DFT results

[rev-vdW-DF2] S in place of one Zr atom 4.3 Å below the Si-terminated ZrSi2(021) surface, axes c < a < b, S relaxes off the site: signed vertical distance of S above the clean slab's top atoms = -3.57 angstrom, off-centre displacement of the sulfur atom = 1.07 angstrom, closest sulfur–silicon contact distance = 2.22 angstrom, closest sulfur–zirconium contact distance = 2.62 angstrom, Bader charge on S = -1.20 e, Δr_max (host atoms) = 0.24 angstrom
[rev-vdW-DF2] transition state for diffusion of S into the Si-terminated C54-TiSi2(111) surface, axes a < b < c, 1.5 S atoms/nm², between its most stable site up to 2.15 Å deep and that 2.15 to 4.3 Å deep (remark: the clean surface is partly reconstructed; the saddle leads to a state with a displaced host atom): signed vertical distance of S above the clean slab's top atoms = -4.20 angstrom, closest sulfur–titanium contact distance = 2.21 angstrom, closest sulfur–silicon contact distance = 2.23 angstrom, Bader charge on S = -1.50 e
[rev-vdW-DF2] subsurface interstitial S under the stepped Ir(211) surface, 1.4 S atoms/nm², most stable site up to 2.15 Å deep (remark: a host atom moved far off its site): signed vertical distance of S above the clean slab's top atoms = -1.42 angstrom, closest sulfur–iridium contact distance = 2.19 angstrom, Bader charge on S = -0.09 e
[rev-vdW-DF2] sulfur interstitial in the subsurface region of Mo(100), 1.3 S atoms/nm², most stable site 2.15 to 4.3 Å deep: signed vertical distance of S above the clean slab's top atoms = -4.35 angstrom, closest sulfur–molybdenum contact distance = 2.16 angstrom, Bader charge on S = -1.12 e